formula; system; theory; remark; macroscopic migration barrier, highest saddle on the easiest long-range path minus deepest-site energy, q = +1 [eV]
hydrogen interstitial in low-density a-InGaZnO4 with a density of 5.24 g cm⁻³; 168-atom sample no. 6; r2SCAN; "a learned potential made the glass; the activation energy is too high, to judge by measurements"; 1.45